First-principles data

At the detailed balance with unit sticking on r2SCAN+rVV10//rev-vdW-DF2 level, SiH2F2 adsorbed on Si-terminated MnP-type RhSi(011) (axes b < a < c) (remark: the same calculation in rev-vdW-DF2 missed its lab check on binding energies; some starts fell apart, so it may be short-lived) shows a lg(k_des/s⁻¹) at T = 200 °C of 9.3, a lg(k_des/s⁻¹) at T = 300 °C of 10.5 and a lg(k_des/s⁻¹) at T = 400 °C of 11.2. According to detailed balance with unit sticking on rev-vdW-DF2, CH3OH(ads) on the mixed Sc–Si termination of ScSi(010) (unit cell edges c < a < b) (remark: this method missed its lab check on binding energies; the program warned about an electronic state) has a lg(k_des/s⁻¹) at T = 200 °C of 6.3, a lg(k_des/s⁻¹) at T = 300 °C of 7.9 and a lg(k_des/s⁻¹) at T = 400 °C of 9.0. At the detailed balance with unit sticking on RPBE//rev-vdW-DF2 level, NH3 adsorbed on Si-terminated tetragonal MoSi2(112) (remark: the same calculation in rev-vdW-DF2 missed its lab check on binding energies) shows a lg(k_des/s⁻¹) at T = 200 °C of 10.2, a lg(k_des/s⁻¹) at T = 300 °C of 11.1 and a lg(k_des/s⁻¹) at T = 400 °C of 11.7. According to detailed balance with unit sticking on rev-vdW-DF2, AlClI2 adsorbed on Al-terminated γ-TiAl(110) (remark: this method missed its lab check on binding energies) has a lg(k_des/s⁻¹) at T = 200 °C of -5.5, a lg(k_des/s⁻¹) at T = 300 °C of -1.6 and a lg(k_des/s⁻¹) at T = 400 °C of 1.2. According to detailed balance with unit sticking on rev-vdW-DF2, Al(CH3CH(CH2)CH3)Br2 adsorbed on Al/Sc-terminated Al3Sc(111) (remark: this method missed its lab check on binding energies) has a lg(k_des/s⁻¹) at T = 200 °C of -4.2, a lg(k_des/s⁻¹) at T = 300 °C of -0.4 and a lg(k_des/s⁻¹) at T = 400 °C of 2.2. At the detailed balance with unit sticking on optB88-vdW//rev-vdW-DF2 level, c-CH(SiH3)CHCHCHCH on NiSi(111) with mixed Ni/Si termination (remark: the same calculation in rev-vdW-DF2 missed its lab check on binding energies) shows a lg(k_des/s⁻¹) at T = 200 °C of 1.1, a lg(k_des/s⁻¹) at T = 300 °C of 4.3 and a lg(k_des/s⁻¹) at T = 400 °C of 6.4. At the detailed balance with unit sticking on optB88-vdW//rev-vdW-DF2 level, AlClI2 on Al-terminated Al3Ta(110) (remark: the same calculation in rev-vdW-DF2 missed its lab check on binding energies) shows a lg(k_des/s⁻¹) at T = 200 °C of -8.6, a lg(k_des/s⁻¹) at T = 300 °C of -4.1 and a lg(k_des/s⁻¹) at T = 400 °C of -0.9. According to detailed balance with unit sticking on r2SCAN+rVV10//rev-vdW-DF2, AlH(CH3)Cl on Al-terminated Al3Ti(110) (remark: the same calculation in rev-vdW-DF2 missed its lab check on binding energies; some starts fell apart, so it may be short-lived) has a lg(k_des/s⁻¹) at T = 200 °C of -2.8, a lg(k_des/s⁻¹) at T = 300 °C of 0.7 and a lg(k_des/s⁻¹) at T = 400 °C of 3.1.